At the PBEsol level, a Ca-for-Cd substitution in chalcopyrite CdGeP₂ in No. 122 (on 1 of 8 sublattice sites) (remark: doubtful: it includes the strain energy of another functional's geometry) shows a substitution energy of -1.05 eV.
According to mBEEF, a Ge-for-In substitution (site 2 of 2) in Al₃GaIn₂P₆ in No. 6 (on 1 of 4 sublattice sites) (remark: doubtful: it includes the strain energy of another functional's geometry) has a substitution energy of 1.37 eV.